{"formula": "cubic Y₂O₃", "sg": "Ia3̄, cubic", "case": "Pt at the Y position (Pt_Y), on the 24d site with 6 O neighbours at a mean 2.28 Å", "xc": "DD-RSH-CAM", "0–0 transition energy for electron capture starting from charge state 0 [eV]": 3.57, "relaxation energy E_rel (electron capture, initial charge 0) [eV]": 1.59, "mean phonon energy ħω for electron capture at q = 0 [meV]": 51, "classical CC-diagram barrier to nonradiative electron trapping by a defect of charge 0 [eV]": 0.61, "luminescence band maximum for radiative capture of an electron by the defect with charge 0 [eV]": 1.98, "FWHM at 300 K of the luminescence from electron capture by a centre of charge 0 [eV]": 0.77}
{"formula": "Al7BN8", "sg": "Cm", "case": "vanadium (V, which isn't a vacancy) on Al's site, an ordered alloy, on the 4b site with 4 N neighbours at a mean 1.90 Å", "xc": "HSE06 hybrid DFT", "remark": "this method missed its lab check on levels", "0–0 transition energy for electron capture starting from charge state +1 [eV]": 2.79, "relaxation energy E_rel (electron capture, initial charge +1) [eV]": 0.86, "mean phonon energy ħω for electron capture at q = +1 [meV]": 94, "S (Huang–Rhys, lower bound) for e⁻ capture at q = +1": 9.2, "classical CC-diagram barrier to nonradiative electron trapping by a defect of charge +1 [eV]": 1.08, "luminescence band maximum for radiative capture of an electron by the defect with charge +1 [eV]": 1.93}
{"formula": "rutile MgF2", "sg": "P42/mnm", "case": "Li on Mg's site", "xc": "HSE06 hybrid DFT", "remark": "not checked against measurements", "0–0 transition energy for electron capture starting from charge state 0 [eV]": 8.55, "relaxation energy E_rel (electron capture, initial charge 0) [eV]": 1.73, "mean phonon energy ħω for electron capture at q = 0 [meV]": 54, "S (Huang–Rhys, lower bound) for e⁻ capture at q = 0": 32.1, "classical CC-diagram barrier to nonradiative electron trapping by a defect of charge 0 [eV]": 6.74, "luminescence band maximum for radiative capture of an electron by the defect with charge 0 [eV]": 6.82}
{"formula": "ZB InP", "case": "Re at the In position (Re_In)", "xc": "HSE06 hybrid DFT", "0–0 transition energy for electron capture starting from charge state +1 [eV]": 0.90, "relaxation energy E_rel (electron capture, initial charge +1) [eV]": 0.13, "mean phonon energy ħω for electron capture at q = +1 [meV]": 25, "S (Huang–Rhys, lower bound) for e⁻ capture at q = +1": 5.1, "classical CC-diagram barrier to nonradiative electron trapping by a defect of charge +1 [eV]": 1.15, "luminescence band maximum for radiative capture of an electron by the defect with charge +1 [eV]": 0.77}